Computed values

Task: estimate the PBEsol+DMFT result for substitutional Ti on the Nb site (Ti_Nb) in Ba2FeNbO6 (BFN) in No. 123 (1-in-4 replacement) (remark: not the ground state).
Answer: largest lasting moment of a d shell in the paramagnet 4.430 μB and largest instantaneous moment of a d shell 4.495 μB

Q: What does PBEsol+DMFT give for the (11-20) surface of CrZrCN in R3m (7.9 Å film) (remark: not the ground state)?
A: The largest lasting moment of a d shell in the paramagnet is 1.538 μB and the largest instantaneous moment of a d shell is 2.329 μB.

Task: estimate the PBEsol+DMFT result for a neutral Ir vacancy in Ti2IrCo2PtAl2 in P-4m2 (32-atom cell).
Answer: largest lasting moment of a d shell in the paramagnet 0.876 μB and largest instantaneous moment of a d shell 1.567 μB

Q: What does PBEsol+DMFT give for substitutional Br on the Te site (Br_Te) in RhLa6Te2 in No. 189 (25% Br-doped)?
A: The largest lasting moment of a d shell in the paramagnet is 0.039 μB and the largest instantaneous moment of a d shell is 1.220 μB.

Q: What does PBEsol+DMFT give for substitutional Cr on the Fe site (Cr_Fe) in Ga2Co2Ir2FeMn in No. 115 (1-in-4 replacement)?
A: The largest lasting moment of a d shell in the paramagnet is 3.502 μB and the largest instantaneous moment of a d shell is 3.679 μB.

Q: What does PBEsol+DMFT give for Ti2CuTe4 in No. 141?
A: The largest lasting moment of a d shell in the paramagnet is 0.355 μB and the largest instantaneous moment of a d shell is 1.585 μB.

Q: What does PBEsol+DMFT give for the (0001) surface of TiCo3 in R-3m (6.1 Å film)?
A: The largest lasting moment of a d shell in the paramagnet is 0.557 μB, the largest instantaneous moment of a d shell is 1.630 μB and the mass enhancement of the quasiparticles is 1.855.

Q: What does PBEsol+DMFT give for Nb2FeTe5S in No. 8?
A: The largest lasting moment of a d shell in the paramagnet is 2.323 μB and the largest instantaneous moment of a d shell is 2.535 μB.